First-principles data

KSb [P21/c], point defect N_Sb, crystallographic site 4e at (0.32, 0.6, 0.29), synthesis conditions most favoring the defect | r2SCAN+rVV10 with HSE06 band edges | defect formation energy at the valence band maximum (q = +2): 2.83 eV | defect formation energy at the valence band maximum (q = +1): 2.54 eV | defect formation energy at the valence band maximum (q = 0): 2.75 eV | defect formation energy at the valence band maximum (q = -1): 3.90 eV | defect formation energy at the valence band maximum (q = -2): 5.46 eV